Simulation summary

Formula & Symmetry & System & Functional & Remark & Result \\
\hline
polar o-phase of HfO2 (Pca2₁) & - & (111) film, equibiaxial strain +2%, single domain, long axis labelled 1, polarization axis labelled 3 with its sense taken from the fluorite parent & LDA & not checked against measurements & e33 -1.36 C/m²; e31 -1.86 C/m²; e32 -1.46 C/m²; e15 -0.30 C/m²; e24 0.73 C/m² \\
Si(OEt)4 adsorbed on amorphous InGaZnO4 with 6.9 OH per nm² & - & coverage 0.86 per nm², intact & RPBE-D3//r2SCAN+rVV10 & not checked against measurements; partly dissociated, with a bond stretched by over 18%; one small patch, and a learned potential made the glass; the surface is metastable, as it has a lower form; a bond of the surface opens & adsorbate binding energy E_b (more negative = stronger binding) -1.41 eV \\
amorphous SiO2 with 4.1 OH per nm², carrying the product of O-H* + Ru(C6H6)(chd) → O-Ru(C6H6)(chd·H)* & - & H2 adsorbed, 1.45 nm² cell & r2SCAN+rVV10 & one patch of a glass that a learned potential made; the precursor's own reaction is doubtful; the reference surface relaxed to a lower form; the slab has a lower form & difference in cell dipole moment, after minus before adsorption (positive if its positive end points outward) -0.02 e Å; zero-point energy (ZPE) contribution to the adsorption energy 0.07 eV; harmonic ΔS of adsorption at 250 °C and 1 bar -84 J/(mol K) \\
initially bare Si(100), with buckled dimers (p(2×2)), after adding 10.2 Cl per nm² & - & one impact of a neutral 25 eV Ar atom, incident along the normal, aimed at a point 0.1 Å from the middle of the widest gap between the top atoms, on a line that passes 0.29 Å from Cl 1.1 Å below the top and 0.60 Å from Si 3.0 Å below the top, slab at 0 K, depths below the host's highest atom, negative above it & r2SCAN molecular dynamics & one trajectory, not a mean & kinetic energy carried by the projectile 1.2 fs into the trajectory 25.01 eV; kinetic energy carried by the projectile 7.1 fs into the trajectory 24.93 eV; kinetic energy carried by the projectile 13.1 fs into the trajectory 23.84 eV; kinetic energy carried by the projectile 19.4 fs into the trajectory 16.99 eV; kinetic energy carried by the projectile 24.2 fs into the trajectory 7.04 eV; kinetic energy carried by the projectile 34.3 fs into the trajectory 0.99 eV \\
Ru(acac)3* → Ru(CH3C(O)CHC(CH2)O)(acac)2* + H* on Ru(10-15) & - & acac: acetylacetonate & optB88-vdW//rev-vdW-DF2 & the same calculation in rev-vdW-DF2 missed its lab check & activation energy from the adsorbed reactant 0.56 eV; transition-state energy referenced to the vapor-phase reactant -5.07 eV \\
the gas-phase dissociative ionization e⁻ + GeMeF2 → GeMeF + F⁺ + 2 e⁻ & - & - & ωB97M-V//ωB97X-D3(BJ) & not checked against measurements & thermochemical threshold E_th(0 K) 21.23 eV \\
bare Mo(110) & - & one impact of a neutral 5 eV Cl atom, incident along the normal, aimed at a point 0.1 Å from the highest Mo atom, on a line that passes 0.10 Å from Mo at the top and 1.47 Å from Mo 2.1 Å below the top, slab at 0 K & r2SCAN molecular dynamics & not checked against measurements; an atom too slow to escape was removed all the same; one trajectory, not a mean & number of ruptured substrate bonds in the final configuration 0.00 \\
amorphous oxide with a metal composition of In:Ga:Zn = 3:1:2 & - & O atom (bonded to 1 In and 3 Zn; 3.16 Å from the defect) at interstitial H (charge -1; as a hydroxyl; nearest metals Zn at 2.5 Å, Ga at 2.6 Å, Zn at 2.6 Å, Zn at 2.6 Å and In at 2.7 Å) & r²SCAN & not checked against measurements; a learned potential made the glass; it may ionize in a larger cell; metals trap two of the electrons, and in HSE06 such forms are almost never as stable as charge +1; includes a lasting rearrangement of the glass; without the cell's charged background, about 0.2 eV higher per unit of positive charge; with the core hole its sign may differ & O 1s binding energy shift without final-state effects, relative to the O average in the defect-free film -0.12 eV; initial-state O 1s core-level binding energy shift relative to the same atom in the defect-free structure -0.38 eV \\
first transition state in the aqueous cleavage of the Si-N bond of Si(SiH3)(NH2)2-NHSiH3 (a cluster model of silicon-rich nitride) by HF & - & 3 further explicit waters, etchant at 1 mol/L, associative path; at this point: Si-F forms & ωB97M-V/SMD//B3LYP-D4 & - & Wiberg index of the scissile Si–N bond to the leaving group 0.81; net atomic charge of the silicon centre from intrinsic atomic orbitals 1.37 e; IAO charge on the leaving N -1.17 e; WBI(Si–F, forming) 0.20 \\
AlN(10-10) (clean surface) & - & surface N atom (bonded to H and 3 Al; level with the adsorbate-free surface's top heavy atom) beside reacted acetic acid (split into C2H3O2 (on Al) and H (on N)), coverage 1.08 × 10¹⁴ cm⁻² & r2SCAN ΔSCF on r2SCAN+rVV10 geometries & its lab check passed, but had no case like this; other products may be lower & binding energy E_b of the nitrogen 1s level with respect to the vacuum level of the surface without adsorbates (calibrated to one measured line) 402.52 eV; ΔBE(N 1s) vs. the substrate peak 1.41 eV; initial-state component of the N 1s binding energy shift with respect to the substrate line 0.66 eV; N 1s final-state shift vs. the substrate line 0.75 eV \\
silicon carbide (SiC) & F-43m & C primary knock-on atom (PKA), E_recoil = 29.7 eV, single run, T = 0 K, N = 184 atoms, CN = 4 (Si), PKA direction [-0.08 -1 -0.75], 33° off the PKA→Si bond vector, impact parameter b = 0.5 Å to C 3.0 Å ahead & HSE06 on r2SCAN geometries & not checked against measurements & highest potential energy of any trajectory frame, referenced to the ideal crystal 24.48 eV \\
β-Si3N4 & P63/m & Ta on Si's site, charge 0, spin 1/2, about Cs symmetry, nucleus: Si with 4 N at 1.69 to 1.74 Å, 3.04 Å from the atom with the most spin, mean of 2 alike & HSE & the isotropic part lacks core polarization & weakest principal silicon-29 hyperfine coupling -43.2 MHz; intermediate-magnitude principal value of the ²⁹Si hyperfine tensor -43.5 MHz; ²⁹Si HF tensor principal value A_ii (largest in magnitude) -51.7 MHz \\